{"formula": "CuAu-I Ga0.5Al0.5As", "case": "sodium substituting for aluminum, ordered alloy", "xc": "DD-RSH-CAM", "remark": "this charge state isn't settled", "distance from the Na atom to its nearest neighbour, As (charge -2) [Å]": 2.61, "displacement of the Na atom from the lattice site (charge -2) [Å]": 0.02}
{"formula": "B3 AlAs", "case": "sodium substituting for aluminum", "xc": "DD-RSH-CAM", "distance from the Na atom to its nearest neighbour, As (charge +1) [Å]": 2.81, "displacement of the Na atom from the lattice site (charge +1) [Å]": 0.86, "distance from the Na atom to its nearest neighbour, As (charge 0) [Å]": 2.72, "displacement of the Na atom from the lattice site (charge 0) [Å]": 0.67, "distance from the Na atom to its nearest neighbour, As (charge -1) [Å]": 2.64, "displacement of the Na atom from the lattice site (charge -1) [Å]": 0.32}